According to MS0, a tellurium substitutional on bismuth in rhombohedral bismuth ferrite (1 in 6) (remark: doubtful: it includes the strain energy of another functional's geometry) has a ΔE_sub of 1.29 eV.
According to r2SCAN+rVV10, Pt substituting for Si (site 3 of 3) in Mg9Si5 (P63/m) (1 in 10) (remark: doubtful: it includes the strain energy of another functional's geometry) has a ΔE_sub of -1.14 eV.
According to DFT-r2SCAN, Sb substituting for Pt (next to 3 Pt and 3 Te) in Pt2Te3 (R-3m) (1 in 16) (remark: doubtful: it includes the strain energy of another functional's geometry) has a ΔE_sub of 1.43 eV.
At the DFT-r2SCAN level, Cd substituting for Nb in fergusonite YNbO4 (C2/c) (1 in 4) shows a ΔE_sub of 11.99 eV.